Calculated properties

formula, space group, case, theory, remark, result
hexagonal GaTe, P63/mmc, holes, HSE06 + spin-orbit coupling, -, 600 K Seebeck coefficient when doped to 1e+18 carriers per cubic centimeter 450 μV/K; 600 K Seebeck coefficient when doped to 1e+19 carriers per cubic centimeter 258 μV/K; 600 K Seebeck coefficient when doped to 1e+20 carriers per cubic centimeter 99 μV/K
MoTe2 (molybdenum ditelluride), P-6m2, CB electrons, HSE06 + spin-orbit coupling, -, 600 K Seebeck coefficient when doped to 1e+18 carriers per cubic centimeter -702 μV/K; 600 K Seebeck coefficient when doped to 1e+19 carriers per cubic centimeter -504 μV/K; 600 K Seebeck coefficient when doped to 1e+20 carriers per cubic centimeter -308 μV/K; 600 K Seebeck coefficient when doped to 1e+21 carriers per cubic centimeter -132 μV/K
GaGeAsSe, P3m1, holes, r²SCAN + spin-orbit coupling, "The undoped crystal's own electrons and holes change the coefficient by 10 μV/K or more up to 10¹⁸ per cm³ at 900 K, and the second set's often at heavier doping and lower temperature too. Those values hang on the gap, and on giving electrons and holes the same relaxation time. r2SCAN usually makes a gap too narrow. HSE06 gives these bands a gap of 1.10 eV", 600 K Seebeck coefficient when doped to 1e+18 carriers per cubic centimeter 489 μV/K; 600 K Seebeck coefficient when doped to 1e+19 carriers per cubic centimeter 295 μV/K; 600 K Seebeck coefficient when doped to 1e+20 carriers per cubic centimeter 124 μV/K
Cu2MoTe4, I-42m, CB electrons, r²SCAN + spin-orbit coupling, "The undoped crystal's own electrons and holes change the coefficient by 10 μV/K or more up to 10¹⁹ per cm³ at 600 K and up to 10²⁰ at 900 K, and the second set's often at heavier doping and lower temperature too. Those values, of which some even have their sign reversed, hang on the gap, and on giving electrons and holes the same relaxation time. r2SCAN usually makes a gap too narrow. HSE06 gives these bands a gap of 0.71 eV", 600 K Seebeck coefficient when doped to 1e+18 carriers per cubic centimeter 78 μV/K; 600 K Seebeck coefficient when doped to 1e+19 carriers per cubic centimeter -394 μV/K; 600 K Seebeck coefficient when doped to 1e+20 carriers per cubic centimeter -316 μV/K; 600 K Seebeck coefficient when doped to 1e+21 carriers per cubic centimeter -150 μV/K
Ca2MgMoN4, Pmn21, CB electrons, r²SCAN + spin-orbit coupling, -, 600 K Seebeck coefficient when doped to 1e+18 carriers per cubic centimeter -719 μV/K; 600 K Seebeck coefficient when doped to 1e+19 carriers per cubic centimeter -520 μV/K; 600 K Seebeck coefficient when doped to 1e+20 carriers per cubic centimeter -323 μV/K; 600 K Seebeck coefficient when doped to 1e+21 carriers per cubic centimeter -136 μV/K
Ga2HgSe2, R-3m, CB electrons, r²SCAN + spin-orbit coupling, -, 600 K Seebeck coefficient when doped to 1e+18 carriers per cubic centimeter -563 μV/K; 600 K Seebeck coefficient when doped to 1e+19 carriers per cubic centimeter -366 μV/K; 600 K Seebeck coefficient when doped to 1e+20 carriers per cubic centimeter -184 μV/K; 600 K Seebeck coefficient when doped to 1e+21 carriers per cubic centimeter -73 μV/K
α-quartz germanium dioxide, -, CB electrons, r²SCAN + spin-orbit coupling, -, 600 K Seebeck coefficient when doped to 1e+18 carriers per cubic centimeter -471 μV/K; 600 K Seebeck coefficient when doped to 1e+19 carriers per cubic centimeter -277 μV/K; 600 K Seebeck coefficient when doped to 1e+20 carriers per cubic centimeter -109 μV/K
Mg6SiSn2, Immm, valence-band holes, HSE06 + spin-orbit coupling, -, 600 K Seebeck coefficient when doped to 1e+18 carriers per cubic centimeter -60 μV/K; 600 K Seebeck coefficient when doped to 1e+19 carriers per cubic centimeter 253 μV/K; 600 K Seebeck coefficient when doped to 1e+20 carriers per cubic centimeter 187 μV/K; 600 K Seebeck coefficient when doped to 1e+21 carriers per cubic centimeter 67 μV/K
MgGaAlSe4, I-4, electrons, r²SCAN + spin-orbit coupling, -, 600 K Seebeck coefficient when doped to 1e+18 carriers per cubic centimeter -481 μV/K; 600 K Seebeck coefficient when doped to 1e+19 carriers per cubic centimeter -297 μV/K; 600 K Seebeck coefficient when doped to 1e+20 carriers per cubic centimeter -174 μV/K; 600 K Seebeck coefficient when doped to 1e+21 carriers per cubic centimeter -89 μV/K
PPbRbS4, P212121, CB electrons, r²SCAN + spin-orbit coupling, -, 600 K Seebeck coefficient when doped to 1e+18 carriers per cubic centimeter -636 μV/K; 600 K Seebeck coefficient when doped to 1e+19 carriers per cubic centimeter -438 μV/K; 600 K Seebeck coefficient when doped to 1e+20 carriers per cubic centimeter -243 μV/K; 600 K Seebeck coefficient when doped to 1e+21 carriers per cubic centimeter -87 μV/K
Li(H2SeO3)(HSeO3) (lithium trihydrogen selenite), Pc, CB electrons, r²SCAN + spin-orbit coupling, -, 600 K Seebeck coefficient when doped to 1e+18 carriers per cubic centimeter -712 μV/K; 600 K Seebeck coefficient when doped to 1e+19 carriers per cubic centimeter -514 μV/K; 600 K Seebeck coefficient when doped to 1e+20 carriers per cubic centimeter -318 μV/K; 600 K Seebeck coefficient when doped to 1e+21 carriers per cubic centimeter -135 μV/K
SiP2O7 (silicon pyrophosphate), P63/m, valence-band holes, HSE06 + spin-orbit coupling, -, 600 K Seebeck coefficient when doped to 1e+18 carriers per cubic centimeter 798 μV/K; 600 K Seebeck coefficient when doped to 1e+19 carriers per cubic centimeter 600 μV/K; 600 K Seebeck coefficient when doped to 1e+20 carriers per cubic centimeter 402 μV/K; 600 K Seebeck coefficient when doped to 1e+21 carriers per cubic centimeter 207 μV/K
N6Sc5Y, C2/m, CB electrons, r²SCAN + spin-orbit coupling, "The undoped crystal's own electrons and holes change the coefficient by 10 μV/K or more up to 10¹⁹ per cm³ at 600 K and up to 10¹⁹ at 900 K, and the second set's often at heavier doping and lower temperature too. Those values hang on the gap, and on giving electrons and holes the same relaxation time. r2SCAN usually makes a gap too narrow. HSE06 gives these bands a gap of 0.94 eV", 600 K Seebeck coefficient when doped to 1e+18 carriers per cubic centimeter -254 μV/K; 600 K Seebeck coefficient when doped to 1e+19 carriers per cubic centimeter -334 μV/K; 600 K Seebeck coefficient when doped to 1e+20 carriers per cubic centimeter -164 μV/K; 600 K Seebeck coefficient when doped to 1e+21 carriers per cubic centimeter -47 μV/K
Bi2(CO3)3 (bismuth(III) carbonate), I213, CB electrons, r²SCAN + spin-orbit coupling, -, 600 K Seebeck coefficient when doped to 1e+18 carriers per cubic centimeter -717 μV/K; 600 K Seebeck coefficient when doped to 1e+19 carriers per cubic centimeter -518 μV/K; 600 K Seebeck coefficient when doped to 1e+20 carriers per cubic centimeter -321 μV/K; 600 K Seebeck coefficient when doped to 1e+21 carriers per cubic centimeter -132 μV/K
CaF8Y2, Fmm2, CB electrons, HSE06 + spin-orbit coupling, -, 600 K Seebeck coefficient when doped to 1e+18 carriers per cubic centimeter -521 μV/K; 600 K Seebeck coefficient when doped to 1e+19 carriers per cubic centimeter -324 μV/K; 600 K Seebeck coefficient when doped to 1e+20 carriers per cubic centimeter -144 μV/K
GaF3 (gallium fluoride), Cmcm, CB electrons, HSE06 + spin-orbit coupling, -, 600 K Seebeck coefficient when doped to 1e+18 carriers per cubic centimeter -495 μV/K; 600 K Seebeck coefficient when doped to 1e+19 carriers per cubic centimeter -299 μV/K; 600 K Seebeck coefficient when doped to 1e+20 carriers per cubic centimeter -125 μV/K
SnP3, R-3m, holes, HSE06 + spin-orbit coupling, -, 600 K Seebeck coefficient when doped to 1e+18 carriers per cubic centimeter 5 μV/K; 600 K Seebeck coefficient when doped to 1e+19 carriers per cubic centimeter 5 μV/K; 600 K Seebeck coefficient when doped to 1e+20 carriers per cubic centimeter 5 μV/K; 600 K Seebeck coefficient when doped to 1e+21 carriers per cubic centimeter 3 μV/K
K4PdP2S8, P-1, electrons, r²SCAN + spin-orbit coupling, -, 600 K Seebeck coefficient when doped to 1e+18 carriers per cubic centimeter -696 μV/K; 600 K Seebeck coefficient when doped to 1e+19 carriers per cubic centimeter -498 μV/K; 600 K Seebeck coefficient when doped to 1e+20 carriers per cubic centimeter -299 μV/K; 600 K Seebeck coefficient when doped to 1e+21 carriers per cubic centimeter -94 μV/K
weberite-type La3O7Ta, -, CB electrons, r²SCAN + spin-orbit coupling, -, 600 K Seebeck coefficient when doped to 1e+18 carriers per cubic centimeter -729 μV/K; 600 K Seebeck coefficient when doped to 1e+19 carriers per cubic centimeter -530 μV/K; 600 K Seebeck coefficient when doped to 1e+20 carriers per cubic centimeter -332 μV/K; 600 K Seebeck coefficient when doped to 1e+21 carriers per cubic centimeter -131 μV/K
Bi3InTe6, R3m, CB electrons, HSE06 + spin-orbit coupling, -, 600 K Seebeck coefficient when doped to 1e+18 carriers per cubic centimeter -46 μV/K; 600 K Seebeck coefficient when doped to 1e+19 carriers per cubic centimeter -81 μV/K; 600 K Seebeck coefficient when doped to 1e+20 carriers per cubic centimeter -94 μV/K
AgTaF6, P42/mcm, holes, r²SCAN + spin-orbit coupling, "The holes are so heavy that they may hop rather than move in bands, which the calculation assumes", 600 K Seebeck coefficient when doped to 1e+18 carriers per cubic centimeter 827 μV/K; 600 K Seebeck coefficient when doped to 1e+19 carriers per cubic centimeter 628 μV/K; 600 K Seebeck coefficient when doped to 1e+20 carriers per cubic centimeter 430 μV/K; 600 K Seebeck coefficient when doped to 1e+21 carriers per cubic centimeter 230 μV/K
FePTe, P21/c, CB electrons, r²SCAN + spin-orbit coupling, "The undoped crystal's own electrons and holes change the coefficient by 10 μV/K or more up to 10¹⁹ per cm³ at 900 K, and the second set's often at heavier doping and lower temperature too. Those values hang on the gap, and on giving electrons and holes the same relaxation time. r2SCAN usually makes a gap too narrow", 600 K Seebeck coefficient when doped to 1e+18 carriers per cubic centimeter -820 μV/K; 600 K Seebeck coefficient when doped to 1e+19 carriers per cubic centimeter -624 μV/K; 600 K Seebeck coefficient when doped to 1e+20 carriers per cubic centimeter -426 μV/K; 600 K Seebeck coefficient when doped to 1e+21 carriers per cubic centimeter -232 μV/K
CaO7P2Pd, Imma, CB electrons, HSE06 + spin-orbit coupling, -, 600 K Seebeck coefficient when doped to 1e+18 carriers per cubic centimeter -742 μV/K; 600 K Seebeck coefficient when doped to 1e+19 carriers per cubic centimeter -543 μV/K; 600 K Seebeck coefficient when doped to 1e+20 carriers per cubic centimeter -345 μV/K; 600 K Seebeck coefficient when doped to 1e+21 carriers per cubic centimeter -145 μV/K
C2La2N4O, C2/c, CB electrons, r²SCAN + spin-orbit coupling, -, 600 K Seebeck coefficient when doped to 1e+18 carriers per cubic centimeter -716 μV/K; 600 K Seebeck coefficient when doped to 1e+19 carriers per cubic centimeter -517 μV/K; 600 K Seebeck coefficient when doped to 1e+20 carriers per cubic centimeter -321 μV/K; 600 K Seebeck coefficient when doped to 1e+21 carriers per cubic centimeter -139 μV/K